Computed values

With PBEsol ΔSCF on r2SCAN+rVV10 geometries, we obtain for a surface Mg atom (bonded to 5 O; level with the surface's top heavy atom; one of 16 alike) of clean MgO(100) slab a Mg 2p3/2 relative binding energy (substrate line set to zero) of 0.74 eV.